{"compound": "MeOH adsorbed on InP(100)-(2×2), ending in P dimers with one H each", "system": "molecularly adsorbed at 0.72 per nm²", "method": "r2SCAN+rVV10", "closest nonbonded contact between adsorbate O and surface In [Å]": 2.85, "maximum change in C–O bond length upon adsorption [Å]": 0.011, "maximum change in O–H bond length upon adsorption [Å]": 0.006, "maximum change in C–H bond length upon adsorption [Å]": -0.003}